- bixbyite In2O3 [Ia-3], Al on In's site next to Zn on In's site, charge 0, spin 1/2, on the In site with 6 O at a mean 2.18 Å and the In site with 6 O at a mean 2.19 Å, about C1 symmetry, nucleus: In with 6 O at 2.12 to 2.24 Å, 2.24 Å from the atom with the most spin: DD-PBE0 on HSE06 geometries (remark: a lower, rearranged state exists; the isotropic part lacks core polarization) indium-115 isotropic HFC constant -95.0 MHz, axial hyperfine parameter b for indium-115 (with A∥ = a + 2b) -2.56 MHz